Computed values

PBE gives BiRuO3 (space group R3c) an electronic DOS in a window of about ±0.2 eV centered on the Fermi energy of 0.652 states/eV per atom.

PBE+D3(BJ) gives BiSe3 (space group #123) (remark: doubtful) an electronic DOS in a window of about ±0.2 eV centered on the Fermi energy of 0.638 states/eV per atom and an average electron speed at the Fermi level of 8.931 10⁵ m/s.